First-principles data

Meep, on r2SCAN+rVV10 with the gap of HSE06 gives AgInTe2 [I-42d] a polarization extinction ratio (PER) of the wire grid at 248 nm of 40.4 dB and a wire grid polarizer transmission (248 nm) of 41 %.
Meep, on r2SCAN+rVV10 gives CoSbTe [P2/m] a polarization extinction ratio (PER) of the wire grid at 248 nm of 25.5 dB and a wire grid polarizer transmission (248 nm) of 50 %.
Meep, on r2SCAN gives Sr2Pd5Sb3 [Ibam] a polarization extinction ratio (PER) of the wire grid at 248 nm of 22.4 dB and a wire grid polarizer transmission (248 nm) of 44 %.
Meep, on r2SCAN gives Bi4Te2Se [R-3m] (gap: HSE06, wavelength: 248, period: 100, width: 30, height: 150) a polarization extinction ratio (PER) of the wire grid at 248 nm of 13.0 dB and a wire grid polarizer transmission (248 nm) of 42 %.